Simulation summary

[binary-encounter-Bethe (BEB) theory on G0W0 levels//ωB97X-D3(BJ)] gaseous Se(NMe2)(OH), name: (dimethylamido)(hydroxo)selenium (remark: this method missed its lab check): peak total electron-impact ionisation cross-section = 14.7 Å²
[binary-encounter-Bethe (BEB) theory on G0W0 levels//ωB97X-D3(BJ)] gaseous Mo(MeCp)(CO), name: carbonyl(methylcyclopentadienyl)molybdenum (remark: not checked against measurements; a ground state's spin is unsure): peak total electron-impact ionisation cross-section = 26.2 Å², electron energy E_max at peak ionization cross section = 70 eV
[binary-encounter-Bethe (BEB) theory on G0W0 levels//ωB97X-D3(BJ)] gaseous BH(NMe3), name: hydrido(trimethylamine)boron (remark: this method missed its lab check; a ground state's spin is unsure): peak total electron-impact ionisation cross-section = 14.8 Å²
[binary-encounter-Bethe (BEB) theory on G0W0 levels//ωB97X-D3(BJ)] gaseous Ni(vtms)(CO)2, name: dicarbonyl(vinyltrimethylsilane)nickel (remark: not checked against measurements): peak total electron-impact ionisation cross-section = 28.2 Å², electron energy E_max at peak ionization cross section = 82 eV
[binary-encounter-Bethe (BEB) theory on G0W0 levels//ωB97X-D3(BJ)] gaseous HfEt, name: ethylhafnium (remark: not checked against measurements): peak total electron-impact ionisation cross-section = 13.7 Å², electron energy E_max at peak ionization cross section = 56 eV
[binary-encounter-Bethe (BEB) theory on Hartree-Fock orbitals with an ωB97M-V threshold] gaseous AlCl2(StBu), name: (tert-butanethiolato)dichloroaluminium (remark: this method missed its lab check): peak total electron-impact ionisation cross-section = 22.1 Å²
[binary-encounter-Bethe (BEB) theory on Hartree-Fock orbitals with an ωB97M-V threshold] gaseous MgO, name: magnesium monoxide (remark: this method missed its lab check; spin-contaminated): peak total electron-impact ionisation cross-section = 4.46 Å²
[binary-encounter-Bethe (BEB) theory on G0W0 levels//ωB97X-D3(BJ)] gaseous SbFBr2, name: dibromofluoroantimony (remark: this method missed its lab check): peak total electron-impact ionisation cross-section = 13.4 Å²